Calculated properties

r²SCAN run on amorphous oxide of In and Ga in the atomic ratio 1:1, O atom (bonded to 3 In and 1 Ga; 2.41 Å from the defect) at an O vacancy holding one H (charge +1; as H on metal; the missing O was bonded to 1 In and 2 Ga; nearest metals Ga at 1.9 Å, In at 2.2 Å, Ga at 2.4 Å, Ga at 2.9 Å and Ga at 3.5 Å) (remark: not checked against measurements; a learned potential made the glass; without the cell's charged background, about 0.2 eV higher per unit of positive charge; with the core hole its sign may differ) finished: O 1s XPS binding energy shift (initial-state approximation) referenced to the mean of all O sites in the defect-free film = 0.78 eV, initial-state contribution to the O 1s binding energy shift, referenced to the same atom with no defect present = 0.60 eV
r2SCAN + transition-state theory run on interstitial H in amorphous In-Al-Zn oxide (In:Al:Zn = 3:1:2), 154-atom sample no. 2 (remark: a learned potential made the glass; the activation energy is too high, to judge by measurements on In-Ga-Zn oxides) finished: log D (base 10, D in cm²/s) for the +1 charge state at 100 °C = -18.6, log D (base 10, D in cm²/s) for the +1 charge state at 200 °C = -15.0, log D (base 10, D in cm²/s) for the +1 charge state at 300 °C = -12.6, log D (base 10, D in cm²/s) for the +1 charge state at 400 °C = -11.0
HSE06 on r2SCAN geometries run on amorphous oxide of In and Zn in the atomic ratio 1:2, O atom (bonded to 1 In and 3 Zn; 3.04 Å from the defect) at an O vacancy (charge +2; the missing O was bonded to 1 In and 3 Zn; nearest metals Zn at 1.6 Å, Zn at 2.2 Å, Zn at 2.2 Å, In at 3.2 Å and In at 3.3 Å) (remark: such values missed their lab check; a learned potential made the glass; includes a lasting rearrangement of the glass) finished: ¹⁷O NMR quadrupolar coupling parameter C_Q = -3.91 MHz
ωB97X-D3(BJ) run on the gas-phase oxidative addition Ir(EtCp) + HBr → IrH(EtCp)Br finished: Hirshfeld stockholder charge of the first reactant's iridium atom = 0.04 e, length of the reacting Br–H bond in the second reactant = 1.42 Å, MBO of the reacting Br–H bond in reactant 2 = 0.99, q(Br) (Hirshfeld, second reactant) = -0.10 e